formula, space group, experiment, functional, remark, result
trigonal La2O3(0001)/RbHoS2(0001) interface, -, -, r2SCAN+rVV10, -, work of interfacial separation 0.259 J/m^2; shortest film–substrate distance 3.20 angstrom; potential step due to the interface dipole 0.658 eV
CaCdHf2O6, P2_1/m, -, DFT-r2SCAN, -, shear modulus G 94 GPa; Young's modulus of elasticity 240 GPa
P-3m1 MgCl2(0001) on I-42d CuGaS2(101), -, -, r2SCAN+rVV10, -, work of interfacial separation 0.170 J/m^2; shortest film–substrate distance 3.37 angstrom; potential step due to the interface dipole -0.0738 eV
HfRuRh2In2, P4mm, -, DFT-r2SCAN, -, energy above the convex hull of competing phases 34 meV per atom; total density of states (TDOS) at EF 0.44 per eV per atom
NiSb2(110) contact to MoO3(100), -, -, r2SCAN+rVV10 with HSE06 band edges, this method failed a lab check: a barrier's change between two metals on one substrate, Ec − EF at the interface 0.252 eV; EF − Ev at the interface 2.95 eV
TiAl3(001)/MgO(100) interface, -, -, r2SCAN+rVV10, -, shortest film–substrate distance 1.99 angstrom; potential step due to the interface dipole 2.01 eV
"Ni3Sn4(001)/MgO(100) interface, coincidence cell 2", -, -, r2SCAN+rVV10, -, shortest film–substrate distance 2.21 angstrom; potential step due to the interface dipole 1.14 eV
Pnma GeS(001) on P63/mmc InSe(0001), -, -, r2SCAN+rVV10 with HSE06 band edges, -, valence band offset (film relative to the substrate) 0.615 eV; conduction band offset (film relative to the substrate) 1.18 eV
Ca/BeTe(001) interface, -, -, DFT-r2SCAN, -, interfacial energy γ -2.33 J/m^2
"AuSn(10-10)/KCl(100) interface, coincidence cell 2", -, -, r2SCAN+rVV10, this method failed a lab check: work of separation, work of interfacial separation 0.260 J/m^2
MgO2H2(0001)/MnPS3(001) interface, -, -, r2SCAN+rVV10, -, work of interfacial separation 0.248 J/m^2; shortest film–substrate distance 2.42 angstrom; potential step due to the interface dipole -0.118 eV
ZnSe(110)/V2Se9(110) interface, -, -, r2SCAN+rVV10, -, work of interfacial separation 0.294 J/m^2; shortest film–substrate distance 2.44 angstrom; potential step due to the interface dipole 0.384 eV
Ti3AlC(100)/NaBr(100) interface, -, -, r2SCAN+rVV10, -, shortest film–substrate distance 2.82 angstrom; potential step due to the interface dipole 1.48 eV
FeCo(110)/Ba3As2O8(01-12) interface, -, -, r2SCAN+rVV10, this method failed a lab check: work of separation, work of interfacial separation 0.870 J/m^2
Au(111) contact to TiO2(110) [P4_2/mnm], -, "Au on TiO2: Schottky barrier for electrons 1 eV (film, approximate, air pressure lowered to 40 mbar, current-voltage)", r2SCAN+rVV10 with HSE06 band edges, this method failed a lab check: a barrier's change between two metals on one substrate, Ec − EF at the interface 0.576 eV; EF − Ev at the interface 2.80 eV
NdPO4(001)/SnO2(110) interface, -, -, r2SCAN+rVV10, -, work of interfacial separation 0.860 J/m^2; shortest film–substrate distance 2.07 angstrom; potential step due to the interface dipole -0.682 eV